First-principles data

## MgCd4Te5 [Imm2], +3.6% biaxial strain in the (010) plane, other dimensions held
PBE results
remark: doubtful
E_strained − E_unstrained: 20.40 meV per atom